Computed values

| compound | space group | system | method | remark | theoretical band gap [eV] |
|---|---|---|---|---|---|
| Co4CuAgSn8 | C2/m, No. 12 | - | vdW-DF2 | - | 0.00 |
| KTlCl2 | Fm-3m, No. 225 | (110) surface, 10.6 Å film | r²SCAN | - | 4.24 |
| CuGa3As2Te2 | P-4m2 | - | HSE06 | - | 0.90 |
| Sn2PbCdTe4 | Cmmm, No. 65 | - | HSE06 | - | 0.00 |
| Cd2OSe | Cmc21, No. 36 | (110) surface, 10.8 Å film | PBEsol | doubtful: the cells may differ in a second way, such as a distortion that only some of them made, so their differences needn't come from the stated change | 0.64 |
| Fe2Mo | P63/mmc, No. 194 | - | HSE06 | - | 0.00 |
| KNaRu2O6 | C2/c, No. 15 | (001) surface, 13.7 Å film | LDA | not the ground state | 0.24 |
| ScCo4Sn2Ge4 | I-42m, No. 121 | (001) surface, 8.3 Å film | HSE06 | - | 0.00 |